Computed values

formula; case; theory; remark; Voronoi atomic spin population ρ [electrons]
Si-I; complex of C at an interstitial site and O at an interstitial site, charge +1, spin 1/2, about Cs symmetry, nucleus: Si with 1 C at 1.81 Å and 3 Si at 2.34 to 2.39 Å, 1.81 Å from the atom with the most spin; DD-PBE0 on HSE06 geometries; sensitive to the k-mesh; 0.024